Ga substituting for Hg in HgB4O7 [Pmn21] (1 in 4) was studied in r2SCAN meta-GGA, where its net spin magnetisation per cell equals 1 μ_B.
TiCr2AlC2 [P63/mmc] was studied in r²SCAN+rVV10, where its N(E) within ~0.4 eV of EF equals 0.474 states/eV per atom, its spin polarization near the Fermi level equals 38.47 % and its largest atomic spin magnetic moment equals 1.795 μ_B.
the (11-20) CsScS2 surface [R3m, #160] (17.2 Å thin film) was studied in r²SCAN+rVV10+SOC, where its E_vac − E_VBM equals 4.1 eV.
La2ZrRh4Sb3 [P-4m2, #115] was studied in mBEEF, where its N(E) within ~0.4 eV of EF equals 0.701 states/eV per atom.
The neutral Cr self-interstitial in LiSrCrF6 [P312, #149] (27-atom supercell) was studied in r2SCAN meta-GGA, where its net spin magnetisation per cell equals 15 μ_B and its largest atomic spin magnetic moment equals 3.605 μ_B.
Within DFT (PBEsol), a neutral Rh vacancy (site 1 of 2) in Ta2Rh3 [Fdd2, #43] (30-atom supercell) is found to have a N(E) within ~0.4 eV of EF of 0.697 states/eV per atom.
Within DFT-LDA, NiAl5 [P-3m1] is found to have a calculated Eg of 0.0 eV.
A neutral P vacancy (next to 4 Al) in In2Al5P2As5 [Cm, #8] (42-atom supercell) was studied in DFT (PBEsol) (remark: doubtful), where its net spin magnetisation per cell equals 0.500 μ_B and its largest atomic spin magnetic moment equals 0.052 μ_B.
V9Zn2Si16 [P1, #1] (closely spaced dopants) was studied in DFT (PBEsol) (remark: doubtful), where its pair association energy (negative favors association) equals 0.151 eV.
The (110) facet of lead hafnate (PbHfO3) [C2/m, #12] (7.5 Å thin film) was studied in HSE06 hybrid DFT, where its electron affinity (EA) equals 1.9 eV.
Within vdW-DF3-opt2, the (001) surface of Rh2ZnIn5 [P42/m] (3.6 Å film) is found to have a N(E) within ~0.2 eV of EF of 0.742 states/eV per atom.
Within r2SCAN meta-GGA, ordered Mg0.4Cd0.4Hg0.2S [Cm, #8] is found to have a formation energy per atom of -1.0 eV/atom.
Within HSE06 hybrid DFT, O-site F in Ti3SiO [Cmcm, #63] (1 in every 6 substituted) is found to have a N(E) within ~0.4 eV of EF of 0.328 states/eV per atom.
A sheet of Ga2TeSe [P63mc] (1 layer) was studied in HLE16, where its electron effective mass m* equals 0.22 m0.
Ta5NbN3 [R3] was studied in HSE12s, where its N(E) within ~0.4 eV of EF equals 0.356 states/eV per atom.
Within TM, OsSi2 [Cmce] (remark: doubtful: it includes the strain energy of another functional's geometry) is found to have a formation energy per atom of -0.5 eV/atom. As measured, it has a formation enthalpy of -24.6 kcal/mol (298 K).
Within HSE12s, the (100) Cu5Ge surface [C2/m, #12] (7.6 Å thin film) is found to have a vacuum work function of 4.0 eV.
ScNb2Si2 [P4/mbm] was studied in HISS, where its N(E) within ~0.2 eV of EF equals 0.256 states/eV per atom.
Within r2SCAN meta-GGA, a neutral Ta vacancy (site 1 of 3) in Ta4NbVN6 [P-6, #174] (36-site supercell, all Δμ = 0 relative to the elemental phases) is found to have a formation energy E_f of 5.0 eV.
S-site Cl in FeRh2S4 [I41/amd, #141] (1 in every 16 substituted) was studied in DFT (PBEsol) (remark: doubtful), where its a-axis length equals 6.748 Å, its lattice parameter c equals 9.535 Å, its average nearest-neighbor distance at the doped site equals 2.136 Å and its relative change in volume per atom equals 1.078 %.
The (100) surface of Ti6CN2O3 [C2/m] (12.8 Å film) was studied in r2SCAN meta-GGA, where its ⟨dNN⟩ equals 2.080 Å, its slab thickness d between the centres of the outermost atoms equals 10.95 Å and its separation of the closest pair of atoms equals 2.021 Å.
Within rev-vdW-DF2, Ba2BiSb3O8 [Cm, #8] is found to have a calculated Eg of 2.8 eV.
Within MACE-MPA-0 (machine-learned potential), Ni2CoRu3Si4 [P2/m, #10] is found to have a Voigt–Reuss–Hill shear modulus of 73.31 GPa, a Young's modulus (Voigt–Reuss–Hill average) of 198.1 GPa, a largest normal-mode wavenumber at the simulation cell's Brillouin-zone center of 367.1 1/cm, a νH of 0.351, a speed of sound (longitudinal, polycrystalline) of 6.548 km/s and a speed of sound (shear waves, polycrystal) of 3.134 km/s.
BaRuCoO5 [C2/c, #15] was studied in r2SCAN meta-GGA (remark: doubtful), where its a-axis length equals 6.769 Å, its lattice constant b equals 9.434 Å, its lattice parameter c equals 7.364 Å, its mass density equals 5.740 g/cc, its ⟨dNN⟩ equals 1.958 Å and its β (conventional cell) equals 111.8 °.
Within r²SCAN+D3(BJ), B-site Sn in Be2H4BNO3F2 [R3, #146] (1 in every 4 substituted) (remark: doubtful: two programs disagree under rVV10) is found to have a largest atomic spin magnetic moment of 0.146 μ_B.
Within r2SCAN meta-GGA, W-site Ru in 2H-tungsten ditelluride [P63/mmc, #194] (x_Ru = 25%) (remark: doubtful: the moment doesn't fit the electron count, so bands are partly filled on this k-mesh) is found to have a calculated occupied-unoccupied gap of 0.000 eV.
Fe3Ga2 [R-3m, #166] was studied in MACE-MPA-0 (machine-learned potential), where its formation energy per atom equals -0.1 eV/atom.
Within AM05, the (010) surface of Mg2La3Pt2AuIn [Amm2] (19.7 Å film) is found to have a N(E) within ~0.2 eV of EF of 0.769 states/eV per atom.
Within rev-vdW-DF2, a neutral Au vacancy (10-fold site) in Au4In2Sb [P21/m, #11] (28-atom supercell) is found to have a N(E) within ~0.4 eV of EF of 0.402 states/eV per atom.
the (100) Ag2TlAsS4 surface [I222, #23] (10.0 Å thin film) was studied in DFT (PBEsol) (remark: doubtful: the cells may differ in a second way, such as a distortion that only some of them made, so their differences needn't come from the stated change), where its E_vac − E_VBM equals 5.1 eV.
the (010) ScZrZn2 surface [Cmcm, #63] (9.3 Å thin film) was studied in DFT-LDA, where its calculated Eg equals 0.0 eV.
A neutral Se vacancy in Cu3FeSe4 [P-43m, #215] (32-atom supercell) was studied in r2SCAN meta-GGA, where its mean outward NN displacement Δr around the defect equals 0.445 Å and its maximum host-atom displacement Δr_max equals 0.482 Å.